Calculated properties

crystal; functional; remark; reaction threshold energy from thermochemistry at 0 K [eV]
electron-attachment-induced SiH3O loss from gas-phase SiH(OSiH3) giving SiH⁻; CCSD(T)//ωB97X-D3(BJ); not checked against measurements; 4.09